Computed values

| Formula | Symmetry | Theory | Remark | Formation energy [eV atom⁻¹] |
|---|---|---|---|---|
| Mo3Pd | Pm-3n | PBEsol | - | 0.06 |
| La3Au | P4/mmm | PET-OMat-S (machine-learned potential) | - | -0.39 |
| Li<sub>3</sub>SbS<sub>4</sub> | I-42m | BLYP | - | -0.95 |
| In4Ga3P3As4 | R3m | r²SCAN | - | -0.39 |
| NaAgGa<sub>2</sub>S<sub>2</sub>Te<sub>2</sub> | C2 | PBEsol | - | -0.54 |
| Zr<sub>3</sub>Te | Pm-3m | LDA | - | -0.43 |
| Sn3SeS5 | R3 | optPBE-vdW | - | -0.48 |
| Ta<sub>2</sub>InC | R3m | r²SCAN | - | -0.49 |
| InGaPAs | P222<sub>1</sub> | MACE-MPA-0 (machine-learned potential) | - | -0.30 |
| Ta<sub>2</sub>FeCoNi<sub>4</sub> | Cmmm | HSE06 | doubtful: the cell isn't fully relaxed | -0.18 |
| CaPtAl | P-62m | HSE06 | - | -0.97 |
| PbZn<sub>3</sub>SSe<sub>3</sub> | Pmm2 | r²SCAN | - | -0.70 |